Simulation summary

With vdW-DF-cx, we obtain for hexagonal CaPd4Al6 [P-6m2, No. 187] a near-Fermi-level density of states (DOS, window half-width ≈ 0.4 eV) of 0.349 states/eV per atom.

Calculations on a Cu_Ge center (next to 1 Al, 3 Mg and 3 Y) in trigonal MgYAlGe2 [P3m1, No. 156] (1 of 12 replaced) with WC yield a near-Fermi-level density of states (DOS, window half-width ≈ 0.4 eV) of 0.273 states/eV per atom.

With HISS, we obtain for W2RhCo [I4/mmm] a near-Fermi-level density of states (DOS, window half-width ≈ 0.4 eV) of 0.363 states/eV per atom.

Calculations on tetragonal MnFeAl4 [P4/mmm, No. 123] with HSE06 yield a near-Fermi-level density of states (DOS, window half-width ≈ 0.4 eV) of 0.076 states/eV per atom, a spin polarization near the Fermi level of -84.18 % and a highest spin moment of any atom of 1.514 Bohr magnetons.

With HSE06, we obtain for TiW2NbO8 [Cmmm] a near-Fermi-level density of states (DOS, window half-width ≈ 0.4 eV) of 0.285 states/eV per atom.

Calculations on a Sn_Sb (q = 0) center (site 2 of 4) in monoclinic Au4In3SnSb4 [Cm, No. 8] (36 atoms per supercell) with PBEsol yield a near-Fermi-level density of states (DOS, window half-width ≈ 0.4 eV) of 0.381 states/eV per atom.

With r²SCAN, we obtain for a Pb_Bi center (9-fold site) in tetragonal Ba10Bi4O3 [I4/mmm, No. 139] (1 of 8 replaced) a near-Fermi-level density of states (DOS, window half-width ≈ 0.4 eV) of 0.438 states/eV per atom.

Calculations on tetragonal MnCu2Ni [P4/mmm, No. 123] with BEEF-vdW yield a near-Fermi-level density of states (DOS, window half-width ≈ 0.4 eV) of 0.489 states/eV per atom, a spin polarization near the Fermi level of -41.41 % and a highest spin moment of any atom of 3.751 Bohr magnetons.